Calculated properties

At the CAM-B3LYP level, GeCO4 in I-4 shows a calculated band gap of 10.1 eV.
According to r2SCAN, BaSbH in P1 (biaxially strained by +3% in the (010) plane, cell otherwise fixed) has a calculated band gap of 0.6 eV.